| compound | case | method | remark | result |
|---|---|---|---|---|
| amorphous In-Zn oxide (In:Zn = 1:5) | O atom (bonded to 3 Zn; to 4 Zn without the defect; 2.31 Å from the defect) at an O vacancy holding one H (charge +1; as H on metal; the missing O was bonded to 4 Zn; nearest metals Zn at 1.9 Å, Zn at 2.0 Å, Zn at 2.2 Å, Zn at 2.3 Å and Zn at 2.7 Å) | HSE06 on r2SCAN geometries | such values missed their lab check; a learned potential made the glass | quadrupole coupling C_Q of ¹⁷O 3.81 MHz |
| amorphous 4:1:1 indium-gallium-zinc oxide | O atom (bonded to 1 In, 1 Ga and 1 Zn; 2.75 Å from the defect) at an O vacancy holding one H (charge -1; as H on metal; the missing O was bonded to 2 In, 1 Ga and 1 Zn; nearest metals Zn at 2.0 Å, In at 2.2 Å, In at 2.3 Å, Ga at 2.5 Å and Ga at 3.3 Å) | r²SCAN | such values missed their lab check; a learned potential made the glass; it may ionize in a larger cell; metals trap two of the electrons, and in HSE06 such forms are almost never as stable as charge +1 | quadrupole coupling C_Q of ¹⁷O 5.87 MHz; field-gradient asymmetry η 0.37 |
| amorphous Ga-Zn oxide (Ga:Zn = 5:1) | O atom (bonded to 2 Ga and 1 Zn at 1.84 to 2.03 Å), defect-free, quenched sample 8 | HSE06 on r2SCAN geometries | such values missed their lab check; a learned potential made the glass | quadrupole coupling C_Q of ¹⁷O 5.32 MHz |
| amorphous In-Zn mixed oxide with a molar In-to-Zn ratio of 5:1 | O atom (bonded to 4 In; 3.34 Å from the defect) at interstitial H (charge -1; as a hydroxyl; nearest metals Zn at 2.5 Å, In at 2.7 Å, In at 2.9 Å, In at 2.9 Å and In at 3.1 Å) | r²SCAN | such values missed their lab check; a learned potential made the glass; it may ionize in a larger cell; metals trap two of the electrons, and in HSE06 such forms are almost never as stable as charge +1; includes a lasting rearrangement of the glass | quadrupole coupling C_Q of ¹⁷O 1.68 MHz; field-gradient asymmetry η 0.74 |
| amorphous In-Ga oxide (In:Ga = 1:1) | O atom (bonded to 2 In and 1 Ga; 3.02 Å from the defect) at an O vacancy holding two H (charge +2; as one H on metal and a hydroxyl; the missing O was bonded to 2 In and 1 Ga; nearest metals Ga at 1.8 Å, In at 2.3 Å, In at 2.9 Å, In at 3.7 Å and Ga at 3.7 Å) | r²SCAN | such values missed their lab check; a learned potential made the glass | quadrupole coupling C_Q of ¹⁷O 4.46 MHz; field-gradient asymmetry η 0.34 |
| amorphous 10:1:1 indium-gallium-zinc oxide | O atom (bonded to 3 In and 1 Zn; 3.24 Å from the defect) at interstitial H (charge +1; as a hydroxyl; nearest metals In at 2.5 Å, In at 2.6 Å, In at 2.6 Å, In at 2.8 Å and In at 3.1 Å) | r²SCAN | such values missed their lab check; a learned potential made the glass; includes a lasting rearrangement of the glass | quadrupole coupling C_Q of ¹⁷O 2.07 MHz; field-gradient asymmetry η 0.87 |
| amorphous Ga-Zn mixed oxide with a molar Ga-to-Zn ratio of 1:2 | O atom (bonded to 1 Ga and 2 Zn; 3.46 Å from the defect) at interstitial H (charge +1; as a hydroxyl; nearest metals Ga at 2.5 Å, Zn at 2.6 Å, Zn at 2.7 Å, Ga at 2.8 Å and Zn at 3.0 Å) | LAK on r2SCAN geometries | such values missed their lab check; a learned potential made the glass; includes a lasting rearrangement of the glass; the sign means little, as η is near 1 | quadrupole coupling C_Q of ¹⁷O 4.75 MHz |
| amorphous In-Zn mixed oxide with a molar In-to-Zn ratio of 2:1 | O atom (bonded to 3 In at 2.02 to 2.12 Å), defect-free quenched configuration #5 | HSE06 on r2SCAN geometries | such values missed their lab check; a learned potential made the glass | quadrupole coupling C_Q of ¹⁷O 4.92 MHz |
| amorphous In-Ga mixed oxide with a molar In-to-Ga ratio of 2:1 | O atom (of a hydroxyl; neighbours In at 2.09 Å (which has 7 O), In at 2.19 Å (6 O), In at 2.36 Å (6 O); H at 1.006 Å; 1.01 Å from the defect) at interstitial H (charge +1; as a hydroxyl; nearest metals In at 2.3 Å, In at 2.5 Å, In at 2.8 Å, In at 2.8 Å and In at 2.8 Å) | HSE06 on r2SCAN geometries | such values missed their lab check; a learned potential made the glass | quadrupole coupling C_Q of ¹⁷O -4.41 MHz; field-gradient asymmetry η 0.74 |
| amorphous 2:1:3 indium-gallium-zinc oxide | O atom (bonded to 1 Ga and 2 Zn; to 2 In and 1 Zn without the defect; 2.71 Å from the defect) at interstitial H (charge -1; as a hydroxyl; nearest metals Zn at 2.3 Å, Zn at 2.4 Å, Zn at 2.5 Å, Zn at 2.6 Å and In at 2.8 Å) | r²SCAN | such values missed their lab check; a learned potential made the glass; metals trap two of the electrons, and in HSE06 such forms are almost never as stable as charge +1; includes a lasting rearrangement of the glass | quadrupole coupling C_Q of ¹⁷O -3.02 MHz; field-gradient asymmetry η 0.50 |
| amorphous In-Ga mixed oxide with a molar In-to-Ga ratio of 1:5 | O atom (bonded to 1 In and 2 Ga at 1.82 to 2.13 Å) (the 2nd highest in coupling of 3 such), defect-free quenched configuration #8 | HSE06 on r2SCAN geometries | such values missed their lab check; a learned potential made the glass | quadrupole coupling C_Q of ¹⁷O 5.20 MHz |
| amorphous 3:1:1 indium-gallium-zinc oxide | O atom (bonded to 3 In and 1 Ga; 3.70 Å from the defect) at interstitial H (charge -1; as H on metal; nearest metals In at 1.8 Å, In at 2.2 Å, In at 2.8 Å, Ga at 3.6 Å and In at 3.6 Å) | LAK on r2SCAN geometries | such values missed their lab check; a learned potential made the glass; the structure isn't a minimum in HSE06; usually not the lowest form at this charge; includes a lasting rearrangement of the glass | quadrupole coupling C_Q of ¹⁷O 4.40 MHz |
| amorphous 3:2:1 indium-gallium-zinc oxide | O atom (bonded to 2 In and 1 Ga at 1.82 to 2.18 Å), defect-free quenched configuration #8 | HSE06 on r2SCAN geometries | such values missed their lab check; a learned potential made the glass | quadrupole coupling C_Q of ¹⁷O 5.45 MHz |
| amorphous Ga-Zn mixed oxide with a molar Ga-to-Zn ratio of 2:1 | O atom (bonded to 3 Ga; 2.76 Å from the defect) at an O vacancy holding one H (charge -1; as H on metal; the missing O was bonded to 3 Ga; nearest metals Ga at 1.5 Å, Ga at 1.7 Å, Ga at 2.1 Å, Zn at 3.6 Å and Ga at 3.6 Å) | r²SCAN | such values missed their lab check; a learned potential made the glass; metals trap two of the electrons | quadrupole coupling C_Q of ¹⁷O 5.77 MHz; field-gradient asymmetry η 0.54 |
| amorphous 1:2:1 indium-gallium-zinc oxide | O atom (bonded to 1 In and 2 Ga; 3.16 Å from the defect) at interstitial H (charge -1; as a hydroxyl; nearest metals Zn at 2.3 Å, Zn at 2.4 Å, Ga at 2.6 Å, Zn at 2.8 Å and Ga at 3.1 Å) | r²SCAN | such values missed their lab check; a learned potential made the glass; metals trap two of the electrons, and in HSE06 such forms are almost never as stable as charge +1 | quadrupole coupling C_Q of ¹⁷O 4.48 MHz; field-gradient asymmetry η 0.46 |
| amorphous 1:4:1 indium-gallium-zinc oxide | O atom (bonded to 2 In and 1 Zn; to 2 In, 1 Ga and 1 Zn without the defect; 2.87 Å from the defect) at an O vacancy (charge +2; the missing O was bonded to 2 Ga and 2 Zn; nearest metals Ga at 2.0 Å, Zn at 2.4 Å, Ga at 2.8 Å, Zn at 2.9 Å and Zn at 3.3 Å) | r²SCAN | such values missed their lab check; a learned potential made the glass | quadrupole coupling C_Q of ¹⁷O -2.23 MHz; field-gradient asymmetry η 0.88 |
| amorphous In-Ga-Zn oxide (In:Ga:Zn = 2:1:2) | O atom (bonded to 2 In and 1 Zn at 1.93 to 2.11 Å), defect-free, quenched sample 6 | HSE06 on r2SCAN geometries | such values missed their lab check; a learned potential made the glass | quadrupole coupling C_Q of ¹⁷O 6.30 MHz |
| amorphous 1:1:4 indium-gallium-zinc oxide | O atom (bonded to 1 In and 2 Zn; to 2 In and 2 Zn without the defect; 3.29 Å from the defect) at interstitial H (charge -1; as a hydroxyl; nearest metals Zn at 2.4 Å, Ga at 2.6 Å, Zn at 2.6 Å, Ga at 2.7 Å and Zn at 2.8 Å) | HSE06 on r2SCAN geometries | such values missed their lab check; a learned potential made the glass; the structure isn't a minimum in HSE06; it may ionize in a larger cell; metals trap two of the electrons, and in HSE06 such forms are almost never as stable as charge +1; includes a lasting rearrangement of the glass | quadrupole coupling C_Q of ¹⁷O 3.23 MHz |
| amorphous InGaZnO4 | O atom (bonded to 2 In and 1 Zn; 3.38 Å from the defect) at an O vacancy holding one H (charge -1; as H on metal; the missing O was bonded to 1 In, 1 Ga and 1 Zn; nearest metals Zn at 1.7 Å, In at 1.9 Å, Ga at 2.3 Å, Ga at 2.6 Å and Ga at 3.1 Å) | r²SCAN | such values missed their lab check; a learned potential made the glass; it may ionize in a larger cell; metals trap two of the electrons, and in HSE06 such forms are almost never as stable as charge +1 | quadrupole coupling C_Q of ¹⁷O 5.23 MHz; field-gradient asymmetry η 0.47 |
| amorphous Ga-Zn mixed oxide with a molar Ga-to-Zn ratio of 1:5 | O atom (bonded to 4 Zn; 3.40 Å from the defect) at an O vacancy holding one H (charge -1; as H on metal; the missing O was bonded to 4 Zn; nearest metals Zn at 1.6 Å, Zn at 1.7 Å, Zn at 1.7 Å, Zn at 2.2 Å and Zn at 3.5 Å) | HSE06 on r2SCAN geometries | such values missed their lab check; a learned potential made the glass; metals trap two of the electrons, and in HSE06 such forms are almost never as stable as charge +1 | quadrupole coupling C_Q of ¹⁷O 4.90 MHz |
| amorphous 1:3:6 indium-gallium-zinc oxide | O atom (bonded to 1 Ga and 3 Zn; 2.42 Å from the defect) at interstitial H (charge +1; as a hydroxyl; nearest metals Zn at 2.3 Å, Zn at 2.4 Å, Ga at 2.5 Å, Zn at 2.6 Å and Ga at 2.7 Å) | HSE06 on r2SCAN geometries | such values missed their lab check; a learned potential made the glass; the sign means little, as η is near 1 | quadrupole coupling C_Q of ¹⁷O 2.77 MHz |
| amorphous Ga2O3 | O atom (bonded to 3 Ga; 2.94 Å from the defect) at interstitial H (charge -1; as a hydroxyl; nearest metals Ga at 2.5 Å, Ga at 2.5 Å, Ga at 2.7 Å, Ga at 2.9 Å and Ga at 3.1 Å) | HSE06 on r2SCAN geometries | such values missed their lab check; a learned potential made the glass; metals trap two of the electrons | quadrupole coupling C_Q of ¹⁷O 6.46 MHz |
| amorphous In-Zn mixed oxide with a molar In-to-Zn ratio of 1:2 | O atom (bonded to 2 In and 2 Zn; 3.11 Å from the defect) at an O vacancy (charge +2; the missing O was bonded to 2 In and 1 Zn; nearest metals In at 2.1 Å, Zn at 2.2 Å, In at 2.3 Å, Zn at 2.6 Å and Zn at 3.2 Å) | HSE06 on r2SCAN geometries | such values missed their lab check; a learned potential made the glass | quadrupole coupling C_Q of ¹⁷O -3.40 MHz |
| amorphous Ga-Zn mixed oxide with a molar Ga-to-Zn ratio of 1:1 | O atom (neighbours Ga at 1.87 Å (which has 4 O), Ga at 1.89 Å (4 O), Ga at 1.91 Å (3 O); 2.98 Å from the defect) at an O vacancy (charge 0; the missing O was bonded to 1 Ga and 2 Zn; nearest metals Ga at 1.4 Å, Zn at 1.5 Å, Zn at 1.8 Å, Ga at 3.3 Å and Ga at 3.4 Å) | LAK on r2SCAN geometries | such values missed their lab check; a learned potential made the glass | quadrupole coupling C_Q of ¹⁷O 5.20 MHz; field-gradient asymmetry η 0.13 |
| amorphous In-Zn mixed oxide with a molar In-to-Zn ratio of 1:1 | O atom (bonded to 4 In; 2.83 Å from the defect) at an O vacancy (charge +2; the missing O was bonded to 2 In and 2 Zn; nearest metals Zn at 2.1 Å, In at 2.3 Å, Zn at 2.5 Å, In at 3.0 Å and In at 3.6 Å) | r²SCAN | such values missed their lab check; a learned potential made the glass; includes a lasting rearrangement of the glass | quadrupole coupling C_Q of ¹⁷O -1.34 MHz; field-gradient asymmetry η 0.87 |
| amorphous In2O3 | O atom (bonded to 4 In; 2.83 Å from the defect) at an O vacancy (charge 0; the missing O was bonded to 4 In; nearest metals In at 2.0 Å, In at 2.1 Å, In at 2.3 Å, In at 2.8 Å and In at 3.4 Å) | HSE06 on r2SCAN geometries | such values missed their lab check; a learned potential made the glass; the structure isn't a minimum in HSE06; it may ionize in a larger cell | quadrupole coupling C_Q of ¹⁷O 3.32 MHz |
| amorphous In-Ga oxide (In:Ga = 3:1) | O atom (bonded to 2 In and 1 Ga; 3.32 Å from the defect) at an O vacancy with one H 3.6 Å away (charge -1; as H on metal; the missing O was bonded to 3 In and 1 Ga; the metals nearest to the vacant site are Ga at 1.3 Å, In at 1.7 Å, In at 2.6 Å, In at 2.6 Å and In at 3.7 Å) | LAK on r2SCAN geometries | such values missed their lab check; a learned potential made the glass; metals trap two of the electrons, and in HSE06 such forms are almost never as stable as charge +1 | quadrupole coupling C_Q of ¹⁷O 4.24 MHz |
| amorphous In-Zn mixed oxide with a molar In-to-Zn ratio of 1:3 | O atom (bonded to 4 Zn; 3.97 Å from the defect) at interstitial H (charge -1; as a hydroxyl; nearest metals Zn at 2.4 Å, Zn at 2.7 Å, Zn at 2.7 Å, In at 2.8 Å and In at 2.9 Å) | LAK on r2SCAN geometries | such values missed their lab check; a learned potential made the glass; it may ionize in a larger cell; metals trap two of the electrons, and in HSE06 such forms are almost never as stable as charge +1; includes a lasting rearrangement of the glass | quadrupole coupling C_Q of ¹⁷O -1.51 MHz |
| amorphous 2:3:1 indium-gallium-zinc oxide | O atom (bonded to 2 In and 1 Zn; to 1 In, 2 Ga and 1 Zn without the defect; 2.55 Å from the defect) at an O vacancy (charge +2; the missing O was bonded to 2 Ga and 1 Zn; nearest metals Zn at 2.2 Å, In at 2.5 Å, Ga at 2.7 Å, Ga at 3.0 Å and Zn at 3.2 Å) | LAK on r2SCAN geometries | such values missed their lab check; a learned potential made the glass | quadrupole coupling C_Q of ¹⁷O 4.64 MHz |
| amorphous In-Ga oxide (In:Ga = 1:2) | O atom (bonded to 1 In and 2 Ga; 3.64 Å from the defect) at interstitial H (charge +1; as a hydroxyl; nearest metals Ga at 2.3 Å, In at 2.4 Å, In at 2.6 Å, Ga at 2.7 Å and In at 2.9 Å) | HSE06 on r2SCAN geometries | such values missed their lab check; a learned potential made the glass; the sign means little, as η is near 1 | quadrupole coupling C_Q of ¹⁷O 4.90 MHz |